crystal, space group, functional, bulk modulus B [GPa]
Hf2MoN3, P-3m1, SevenNet-0 (machine-learned potential), 270
ScLuAl2O6, P21/c, SevenNet-l3i5 (machine-learned potential), 145